Relaxed structures from a DFT study of As on O's site at the threading screw (c-type) dislocation in ZnO (P63mc)

They can include metastable forms and reference structures, such as a clean host or a free molecule. Learned potentials proposed many of the starting structures, and made any amorphous part.

The defect in the dipole's cell (AsO335Zn336, charge +3), relaxed in r2SCAN:
672
Lattice="17.7143 -19.567 2.6031 20.9673 19.567 -2.603 0 0 10.4225" pbc="T T T"
O 27.659 12.128 -1.507
O 18.042 12.132 -1.352
O 24.459 12.139 -1.303
O 16.428 14.944 -1.271
O 21.246 12.13 -1.249
O 19.636 14.955 -1.094
O 22.86 14.952 -1.084
Zn 14.756 10.243 -1.029
Zn 16.391 7.485 -0.857
Zn 27.705 10.256 -0.931
Zn 26.066 7.471 -0.8
Zn 18.008 10.24 -0.774
Zn 16.388 13.004 -0.792
O 21.237 17.754 -0.79
Zn 19.605 7.44 -0.681
Zn 22.838 7.455 -0.663
Zn 21.235 10.243 -0.674
Zn 24.467 10.26 -0.728
Zn 26.107 13.051 -0.714
Zn 17.976 4.655 -0.604
Zn 24.443 4.67 -0.576
Zn 19.633 13.036 -0.604
Zn 22.867 13.044 -0.585
Zn 21.21 4.66 -0.51
Zn 18.015 15.809 -0.424
Zn 21.262 15.826 -0.357
O 35.666 1.866 -0.21
O 5.138 4.656 -0.119
Zn 14.566 -0.884 0.145
Zn 1.908 0.903 0.115
Zn 5.138 0.897 0.09
O 8.311 4.792 0.072
Zn 27.433 -0.785 0.155
Zn 8.331 0.853 0.17
Zn 37.358 0.895 0.2
O 32.403 1.865 0.228
O 9.774 2.147 0.151
O 34.092 4.661 0.242
Zn 34.125 0.845 0.384
O 9.997 7.485 0.42
O 28.977 -2.088 0.471
Zn 6.744 3.67 0.488
Zn 25.961 -3.653 0.619
O 11.652 4.669 0.589
O 11.598 10.305 0.603
Zn 11.541 1.553 0.726
O 30.852 4.633 0.728
Zn 13.119 -3.582 0.823
Zn 30.74 -1.54 0.801
O 13.213 7.494 0.79
O 30.956 -4.602 0.873
Zn 9.835 3.935 0.912
Zn 8.286 6.587 0.851
O 29.254 7.447 0.9
Zn 27.559 -6.628 1.024
O 13.446 2.009 1.048
Zn 32.586 3.76 1.024
O 27.64 10.246 1.048
O 14.803 10.304 0.951
O 8.289 -4.611 1.068
Zn 29.119 -4.037 1.095
O 29.22 1.821 1.097
O 14.831 4.713 1.12
O 16.42 7.486 1.12
Zn 11.568 -6.494 1.217
O 9.967 -1.708 1.187
O 27.603 4.661 1.162
Zn 11.54 6.535 1.214
O 26.018 7.457 1.177
O 18.025 10.271 1.201
O 24.429 10.28 1.249
O 16.425 13.077 1.18
Zn 30.928 6.531 1.349
O 19.607 7.438 1.296
O 22.814 7.452 1.315
O 21.222 10.268 1.303
O 26.05 13.095 1.267
Zn 9.957 -9.313 1.364
Zn 30.86 -6.538 1.447
O 5.116 -4.611 1.397
Zn 31.02 1.331 1.372
O 17.983 4.619 1.375
O 24.408 4.64 1.406
Zn 13.134 9.346 1.409
O 19.633 13.088 1.372
O 22.837 13.089 1.392
Zn 9.981 -3.683 1.485
O 32.477 -1.804 1.465
O 21.198 4.622 1.469
Zn 29.312 9.33 1.522
O 18.037 15.894 1.55
Zn 8.361 -6.502 1.594
O 6.728 -1.806 1.565
O 16.34 1.776 1.632
O 26.022 1.866 1.594
Zn 13.146 3.833 1.637
Zn 29.284 3.792 1.56
Zn 14.75 6.592 1.649
Zn 14.74 12.146 1.599
O 21.243 15.892 1.619
O 3.516 -1.808 1.747
O 19.571 1.812 1.71
O 22.806 1.82 1.72
Zn 27.683 6.573 1.693
Zn 16.365 9.35 1.718
Zn 27.68 12.09 1.734
O 35.686 -1.802 1.818
Zn 26.065 9.334 1.787
Zn 32.486 -3.785 1.89
Zn 17.964 6.52 1.889
Zn 24.439 6.546 1.928
Zn 19.607 9.31 1.893
Zn 22.841 9.328 1.918
Zn 18.011 12.104 1.88
Zn 24.472 12.129 1.931
Zn 16.413 14.865 1.945
Zn 6.779 -3.733 1.992
O 17.895 -0.991 2.043
O 21.146 -0.975 2.037
Zn 16.323 3.724 1.97
Zn 26.045 3.791 2.028
Zn 21.207 6.525 1.988
Zn 21.241 12.111 1.984
O 24.352 -0.972 2.068
O 27.342 -0.839 2.109
O 1.888 0.977 2.096
O 5.15 0.989 2.077
Zn 19.565 3.736 2.148
Zn 19.646 14.89 2.145
Zn 3.535 -3.733 2.179
O 14.541 -1.046 2.176
Zn 11.069 -0.626 2.234
O 8.372 1.024 2.17
O 37.31 0.973 2.18
Zn 27.675 1.077 2.229
Zn 22.809 3.744 2.16
Zn 22.872 14.905 2.15
O 19.555 -3.757 2.333
Zn 8.281 -0.915 2.256
Zn 14.617 0.96 2.255
O 19.601 -14.915 2.44
O 22.805 -3.752 2.373
Zn 5.152 -0.952 2.436
Zn 17.938 0.946 2.419
Zn 21.176 0.954 2.448
Zn 24.427 0.97 2.41
O 34.035 0.99 2.377
Zn 21.279 17.685 2.437
O 21.193 -6.532 2.537
O 16.307 -3.756 2.46
Zn 1.92 -0.951 2.511
Zn 34.081 -0.967 2.54
O 6.762 3.765 2.478
O 16.344 -14.922 2.556
O 17.972 -12.136 2.624
O 21.216 -12.118 2.59
O 19.585 -9.33 2.62
O 17.955 -6.536 2.579
O 26.05 -3.7 2.604
Zn 37.357 -0.96 2.56
O 24.43 -12.072 2.714
O 16.352 -9.347 2.733
O 22.819 -9.302 2.665
O 24.446 -6.519 2.666
Zn 28.86 -1.813 2.674
O 11.554 1.135 2.67
O 14.734 -12.122 2.813
O 14.721 -6.58 2.782
O 13.072 -3.799 2.81
Zn 16.263 -1.809 2.811
Zn 19.514 -1.835 2.764
Zn 22.727 -1.831 2.797
Zn 3.529 1.829 2.81
O 8.353 6.583 2.826
O 26.073 -9.318 2.874
Zn 6.74 1.832 2.901
O 9.958 3.865 2.862
Zn 18.006 -15.88 3.034
Zn 21.229 -15.886 2.992
O 13.109 -9.33 2.999
O 27.67 -6.52 2.995
Zn 21.158 -4.633 3.04
Zn 25.863 -1.777 2.988
Zn 35.754 1.807 3.016
O 32.446 3.691 3.005
O 11.494 -12.13 3.132
Zn 17.947 -4.629 3.086
O 29.228 -3.691 3.088
Zn 5.113 4.632 3.102
Zn 14.795 -15.893 3.233
Zn 19.609 -13.082 3.178
Zn 22.818 -13.084 3.221
Zn 19.577 -7.45 3.205
O 11.495 -6.513 3.197
Zn 24.372 -4.626 3.16
Zn 9.83 1.932 3.199
O 11.603 6.516 3.196
Zn 16.39 -13.079 3.292
Zn 17.994 -10.276 3.286
Zn 21.198 -10.264 3.252
O 9.893 -9.318 3.342
Zn 16.384 -7.465 3.323
Zn 22.783 -7.431 3.251
Zn 14.763 -4.678 3.281
O 30.937 0.861 3.256
O 30.858 6.485 3.327
Zn 24.392 -10.235 3.384
O 30.909 -6.41 3.426
Zn 13.185 -1.938 3.376
Zn 8.262 4.69 3.379
O 13.203 9.318 3.39
Zn 14.779 -10.255 3.475
Zn 25.978 -7.459 3.465
Zn 27.536 -4.644 3.502
O 9.774 -3.832 3.453
Zn 32.702 1.85 3.542
Zn 34.162 4.64 3.467
O 29.256 9.306 3.501
Zn 13.184 -13.042 3.558
Zn 13.168 -7.452 3.62
O 8.26 -6.545 3.574
O 13.143 3.595 3.604
O 29.206 3.763 3.555
O 14.787 6.473 3.623
Zn 9.925 7.452 3.638
O 14.838 12.122 3.581
Zn 27.641 -10.229 3.658
O 27.632 6.548 3.671
O 16.415 9.296 3.696
O 27.644 12.107 3.711
Zn 11.564 -10.254 3.782
Zn 29.236 -7.413 3.826
Zn 11.547 -4.624 3.788
Zn 11.481 4.651 3.842
O 26.035 9.324 3.763
Zn 11.532 10.251 3.839
O 32.565 -3.659 3.861
O 11.351 -1.359 3.947
As 30.689 -0.816 3.909
O 16.37 3.648 3.947
Zn 30.948 4.64 3.939
O 18.003 6.467 3.868
O 24.433 6.486 3.907
O 19.632 9.289 3.87
O 22.841 9.306 3.896
O 18.046 12.11 3.856
O 24.458 12.144 3.908
O 16.447 14.931 3.919
Zn 9.958 -7.452 3.99
O 6.694 -3.64 3.981
O 26.042 3.677 4.014
O 21.224 6.478 3.965
Zn 13.122 7.444 4.039
O 21.25 12.122 3.962
Zn 30.796 -4.558 4.054
O 19.592 3.673 4.125
O 22.82 3.671 4.139
Zn 29.323 7.46 4.129
O 19.649 14.936 4.124
O 22.87 14.951 4.129
O 3.485 -3.669 4.157
O 8.195 -0.778 4.236
O 27.555 0.868 4.219
Zn 14.759 10.227 4.182
Zn 9.568 -2.136 4.321
O 14.609 0.838 4.253
Zn 12.769 1.731 4.321
Zn 14.687 4.613 4.311
Zn 16.352 7.426 4.349
Zn 27.698 10.237 4.29
Zn 8.289 -4.758 4.354
O 5.085 -0.867 4.414
O 17.931 0.886 4.395
O 21.182 0.884 4.427
O 24.402 0.861 4.397
Zn 27.633 4.77 4.404
Zn 26.048 7.486 4.416
Zn 17.995 10.217 4.431
Zn 16.401 13.005 4.41
O 21.281 17.749 4.417
O 1.89 -0.88 4.487
O 37.37 -0.874 4.534
O 34.205 -0.835 4.537
Zn 28.878 2.18 4.479
Zn 19.588 7.428 4.526
Zn 21.227 10.235 4.537
Zn 24.458 10.266 4.485
Zn 26.104 13.059 4.499
Zn 5.13 -4.649 4.624
Zn 17.934 4.635 4.61
Zn 24.426 4.672 4.645
Zn 22.827 7.453 4.55
Zn 19.632 13.019 4.608
Zn 22.865 13.044 4.628
O 19.592 -1.881 4.745
Zn 21.192 4.652 4.7
O 16.345 -1.881 4.798
O 22.875 -1.879 4.778
Zn 32.638 -1.927 4.809
O 3.534 1.88 4.79
Zn 16.232 1.854 4.761
Zn 18.023 15.79 4.781
Zn 21.269 15.823 4.85
Zn 6.705 -1.863 4.892
O 26.259 -1.825 4.95
O 6.836 1.873 4.884
Zn 19.539 1.872 4.931
Zn 22.784 1.874 4.946
Zn 25.97 1.899 4.859
O 17.969 -15.821 5.014
O 21.223 -15.817 4.971
O 21.213 -4.651 5.02
Zn 3.515 -1.877 4.986
Zn 35.799 -1.909 5.016
O 35.651 1.873 5.002
O 17.954 -4.658 5.066
O 24.494 -4.63 5.141
O 10.168 1.895 5.129
O 5.162 4.647 5.084
O 14.716 -15.839 5.212
O 19.596 -13.04 5.156
O 22.833 -13.029 5.2
O 21.211 -10.235 5.231
O 19.584 -7.448 5.184
O 22.833 -7.424 5.229
O 16.344 -13.049 5.271
O 17.977 -10.266 5.263
O 16.37 -7.501 5.3
O 14.784 -4.783 5.26
O 13.328 -2.134 5.348
Zn 17.965 -0.892 5.268
Zn 21.205 -0.903 5.268
Zn 24.469 -0.883 5.321
Zn 1.916 0.909 5.326
Zn 5.175 0.901 5.306
O 8.42 4.664 5.348
O 24.437 -10.227 5.358
O 26.045 -7.467 5.439
Zn 14.774 -0.845 5.364
Zn 27.835 -0.748 5.41
Zn 8.515 0.892 5.377
Zn 37.349 0.901 5.411
O 34.062 4.661 5.444
Zn 18.009 -17.737 5.462
O 13.107 -13.057 5.536
O 14.723 -10.261 5.454
O 27.707 -4.693 5.485
O 29.887 -0.442 5.472
O 32.395 1.897 5.487
O 27.704 -10.225 5.636
O 13.097 -7.469 5.603
Zn 19.577 -3.681 5.567
Zn 22.808 -3.684 5.6
Zn 34.121 0.855 5.643
O 10.01 7.463 5.616
Zn 19.614 -14.938 5.673
Zn 16.351 -3.664 5.673
Zn 6.759 3.668 5.719
Zn 16.394 -14.94 5.789
Zn 21.206 -12.117 5.823
O 11.497 -10.273 5.761
O 29.329 -7.418 5.81
Zn 17.976 -6.486 5.807
Zn 21.185 -6.482 5.772
O 11.445 -4.651 5.784
Zn 26.042 -3.643 5.795
O 11.641 4.661 5.813
O 11.596 10.272 5.816
Zn 17.998 -12.138 5.858
Zn 19.59 -9.303 5.853
Zn 22.794 -9.286 5.901
Zn 24.402 -6.471 5.905
Zn 11.561 -1.532 5.933
O 30.81 4.634 5.927
Zn 14.785 -12.127 6.046
Zn 24.392 -12.105 5.962
Zn 16.393 -9.342 5.972
O 9.882 -7.467 5.971
Zn 14.806 -6.579 6.038
Zn 8.338 6.497 6.045
O 13.203 7.461 6.014
Zn 26.009 -9.34 6.108
O 30.964 -4.6 6.06
Zn 13.263 -3.924 6.103
Zn 9.97 3.594 6.053
O 29.245 7.465 6.109
Zn 13.167 -9.326 6.231
Zn 27.583 -6.596 6.204
Zn 30.718 1.362 6.241
O 14.808 10.263 6.159
O 8.27 -4.691 6.328
O 9.655 -1.991 6.264
Zn 32.551 3.769 6.264
O 14.811 4.626 6.283
O 16.408 7.446 6.325
O 27.654 10.287 6.268
Zn 11.572 -12.125 6.369
Zn 11.557 -6.521 6.402
O 13.138 1.728 6.387
O 28.94 2.05 6.406
O 27.579 4.719 6.377
O 26.01 7.487 6.392
O 18.032 10.232 6.406
O 16.454 13.002 6.385
Zn 29.171 -4.173 6.526
Zn 11.525 6.501 6.453
Zn 30.92 6.539 6.547
O 19.615 7.427 6.504
O 22.824 7.445 6.528
O 21.231 10.263 6.515
O 24.433 10.293 6.462
O 26.066 13.112 6.478
Zn 9.963 -9.325 6.575
Zn 30.89 -6.561 6.642
O 5.119 -4.603 6.603
O 17.986 4.619 6.591
O 24.425 4.619 6.621
Zn 13.137 9.316 6.62
O 19.642 13.077 6.586
O 22.848 13.093 6.605
Zn 13.118 3.699 6.699
O 21.21 4.616 6.679
Zn 29.317 9.347 6.736
Zn 8.351 -6.576 6.845
Zn 9.957 -3.817 6.843
O 32.645 -1.789 6.796
O 16.372 1.817 6.758
O 26.021 1.771 6.84
Zn 14.739 6.511 6.823
Zn 14.759 12.096 6.819
O 18.046 15.887 6.766
O 21.258 15.891 6.827
O 6.763 -1.759 6.863
O 19.581 1.812 6.912
O 22.814 1.803 6.927
Zn 29.262 3.924 6.932
Zn 27.67 6.616 6.931
Zn 16.369 9.309 6.922
Zn 32.496 -3.782 7.049
O 3.535 -1.803 6.966
O 35.807 -1.833 7.001
Zn 26.077 9.366 7.002
Zn 17.968 6.519 7.098
Zn 24.451 6.532 7.138
Zn 19.622 9.295 7.105
Zn 22.853 9.325 7.127
Zn 18.042 12.055 7.094
Zn 24.491 12.143 7.142
Zn 6.781 -3.711 7.192
O 21.209 -0.982 7.247
Zn 16.326 3.742 7.192
Zn 26.067 3.738 7.214
Zn 21.216 6.518 7.198
Zn 21.258 12.107 7.195
Zn 16.494 14.759 7.181
O 17.948 -0.983 7.254
O 24.483 -1.001 7.288
O 1.904 0.982 7.308
O 5.181 1.003 7.289
Zn 19.667 14.883 7.35
O 17.971 -17.686 7.442
Zn 3.542 -3.729 7.397
O 27.867 -1.114 7.437
O 14.731 -1.008 7.363
Zn 12.021 0.658 7.436
O 37.316 0.976 7.395
O 8.543 1.06 7.409
Zn 19.573 3.735 7.352
Zn 22.818 3.732 7.369
Zn 22.894 14.911 7.36
O 19.581 -3.755 7.546
Zn 8.491 -0.951 7.484
Zn 14.817 0.929 7.451
Zn 27.641 0.915 7.494
O 22.831 -3.763 7.577
Zn 17.949 0.957 7.615
O 34.049 0.991 7.622
O 19.607 -14.917 7.652
O 21.206 -6.538 7.749
O 16.333 -3.757 7.663
Zn 1.946 -0.945 7.729
Zn 5.17 -0.936 7.663
Zn 31.409 -0.679 7.667
Zn 21.177 0.949 7.659
Zn 24.402 0.945 7.661
O 6.777 3.765 7.697
Zn 21.304 17.678 7.655
O 16.34 -14.919 7.768
O 17.974 -12.138 7.836
O 21.228 -12.128 7.802
O 19.591 -9.336 7.831
O 17.965 -6.544 7.787
O 26.085 -3.787 7.767
Zn 37.426 -0.955 7.779
Zn 34.299 -0.949 7.758
O 24.468 -12.124 7.936
O 16.354 -9.35 7.948
O 22.834 -9.324 7.878
O 24.453 -6.534 7.881
O 11.551 -1.106 7.87
O 14.729 -12.123 8.023
O 14.742 -6.571 8.013
Zn 19.567 -1.832 7.976
Zn 22.805 -1.84 7.993
Zn 3.552 1.838 8.013
Zn 6.819 1.817 8.048
O 10.018 3.816 8.039
O 8.367 6.589 8.019
O 26.075 -9.344 8.082
O 13.139 -3.848 8.054
Zn 16.358 -1.827 8.085
Zn 26.067 -1.844 8.06
Zn 18.005 -15.874 8.245
Zn 21.241 -15.883 8.201
O 13.109 -9.325 8.209
O 27.679 -6.565 8.175
O 30.836 1.068 8.198
Zn 35.766 1.836 8.232
O 32.481 3.763 8.239
O 11.491 -12.12 8.348
Zn 17.974 -4.637 8.287
Zn 21.183 -4.636 8.252
Zn 5.128 4.623 8.324
Zn 14.779 -15.88 8.434
Zn 19.614 -13.083 8.391
Zn 22.828 -13.096 8.437
Zn 19.588 -7.454 8.416
O 11.495 -6.496 8.383
Zn 24.39 -4.635 8.38
O 29.273 -3.849 8.4
Zn 13.269 -1.917 8.386
O 11.6 6.529 8.432
Zn 16.388 -13.076 8.504
Zn 17.998 -10.278 8.501
Zn 21.204 -10.272 8.463
Zn 16.402 -7.473 8.548
Zn 22.793 -7.449 8.462
Zn 8.322 4.683 8.516
O 30.852 6.489 8.527
Zn 24.405 -10.276 8.591
O 9.897 -9.294 8.555
O 30.925 -6.497 8.619
Zn 14.831 -4.683 8.568
Zn 32.577 1.875 8.641
Zn 9.902 1.951 8.598
O 13.202 9.338 8.6
Zn 14.776 -10.256 8.688
Zn 25.983 -7.487 8.673
Zn 29.127 -1.948 8.739
O 13.321 3.853 8.668
Zn 34.192 4.664 8.685
O 29.256 9.303 8.712
Zn 13.178 -13.046 8.77
Zn 13.168 -7.445 8.822
O 8.313 -6.452 8.819
Zn 27.486 -4.722 8.767
O 9.96 -3.572 8.811
O 14.836 6.565 8.803
O 14.817 12.142 8.802
Zn 27.639 -10.26 8.871
O 29.247 3.681 8.887
O 27.645 6.503 8.905
Zn 9.921 7.452 8.861
O 16.425 9.341 8.902
Zn 11.563 -10.244 8.999
Zn 29.234 -7.448 9.039
Zn 11.618 -4.637 9.039
O 32.648 -3.862 9.011
Zn 11.546 4.634 9.015
O 26.047 9.317 8.976
Zn 11.528 10.254 9.045
O 18.016 6.485 9.08
O 24.439 6.488 9.114
O 19.636 9.3 9.084
O 22.844 9.309 9.105
Zn 9.977 -7.431 9.223
O 6.732 -3.634 9.169
O 11.743 1.383 9.154
O 16.404 3.654 9.181
O 26.039 3.674 9.192
Zn 30.958 4.654 9.168
O 21.231 6.484 9.175
Zn 13.137 7.46 9.23
Zn 30.885 -4.674 9.304
O 30.983 -1.51 9.305
O 19.616 3.677 9.331
O 22.829 3.673 9.347
Zn 29.319 7.457 9.343
O 3.513 -3.669 9.374
O 14.897 0.792 9.433
Zn 6.756 -7.418 9.543
Zn 8.42 -4.597 9.519
Zn 10.355 -1.716 9.543
O 8.502 -0.828 9.481
O 27.645 0.83 9.466
Zn 29.359 1.817 9.46
Zn 13.528 2.151 9.527
O 5.174 -0.88 9.639
O 18.012 0.876 9.593
O 21.213 0.885 9.636
O 24.436 0.873 9.634
Zn 27.671 4.684 9.606
Zn 14.812 4.769 9.568
O 1.921 -0.891 9.706
O 34.209 -0.869 9.742
Zn 5.178 -4.629 9.837
O 37.38 -0.888 9.756
Zn 32.832 -2.171 9.864
O 19.531 -1.883 9.955
O 22.775 -1.896 9.969
O 25.988 -1.93 10.036
Zn 6.879 -1.845 9.991
O 3.513 1.88 9.993
O 6.757 1.888 10.036
Zn 26.044 1.918 10.039
O 16.242 -1.867 10.069
Zn 16.395 1.873 10.083
O 17.978 -15.815 10.223
O 21.232 -15.809 10.179
O 21.174 -4.659 10.23
Zn 3.574 -1.872 10.189
Zn 19.591 1.883 10.153
Zn 22.809 1.883 10.165
O 17.914 -4.653 10.269
O 12.909 -1.884 10.317
Zn 35.826 -1.927 10.269
O 14.731 -15.821 10.413
O 19.592 -13.034 10.368
O 22.832 -13.037 10.413
O 21.199 -10.239 10.441
O 19.562 -7.446 10.395
O 22.81 -7.439 10.438
O 24.431 -4.658 10.359
O 16.346 -13.038 10.482
O 17.96 -10.248 10.477
O 16.325 -7.454 10.523
O 14.664 -4.657 10.537
Zn 17.902 -0.893 10.483
Zn 21.143 -0.902 10.478
Zn 24.355 -0.902 10.509
O 24.427 -10.239 10.565
O 26.025 -7.494 10.647
Zn 18.021 -17.729 10.666
O 13.116 -13.036 10.747
O 14.718 -10.245 10.665
O 27.566 -4.778 10.718
O 13.079 -7.458 10.8
Zn 19.545 -3.683 10.776
Zn 22.766 -3.688 10.815
Zn 19.623 -14.933 10.884
O 27.699 -10.228 10.851
Zn 16.324 -3.663 10.905
Zn 16.407 -14.929 10.999
Zn 21.207 -12.121 11.034
O 11.493 -10.264 10.976
O 29.315 -7.416 11.025
Zn 17.96 -6.478 11.024
Zn 21.17 -6.488 10.981
O 11.45 -4.65 11.01
Zn 17.997 -12.123 11.069
Zn 19.583 -9.301 11.065
Zn 22.788 -9.298 11.11
Zn 24.386 -6.495 11.107
Zn 24.402 -12.12 11.16
Zn 16.377 -9.306 11.18
O 9.89 -7.451 11.197
Zn 14.747 -6.493 11.231
Zn 14.791 -12.108 11.257
Zn 25.997 -9.358 11.319
Zn 13.163 -9.307 11.442
Zn 11.568 -12.121 11.574
O 17.971 -17.689 12.646
